Simulation summary

At the r2SCAN level, the (001) surface of SrMg4Ga2 in Cmmm (ending in SrMg2 over Mg2Ga2 and, on the other side, ending in Mg2Ga2 over SrMg2) shows an average surface energy of 0.94 J/m2 and a mean direction-averaged surface stress (tensile positive) of 0.2 N/m. At the r2SCAN level, a (100) slab of Ag2 Ga1 Mg1 in Fm-3m (outermost layer 2 Ag, subsurface MgGa and, on the other side, outermost layer MgGa, subsurface 2 Ag) shows an average surface energy of 1.04 J/m2 and a mean direction-averaged surface stress (tensile positive) of 1.6 N/m.